First-principles data

gaseous AsCl, name: arsenic monochloride; ωB97X-D3(BJ); As-Cl distance: 2.140 Å
gaseous AsCl2(SMe), name: dichloro(methanethiolato)arsine; ωB97X-D3(BJ); As-Cl distance (center to ligand): 2.176 Å; As-S distance: 2.191 Å; Cl-As-Cl angle: 97 degrees; smallest Cl-As-S angle: 100 degrees; largest Cl-As-S angle: 101 degrees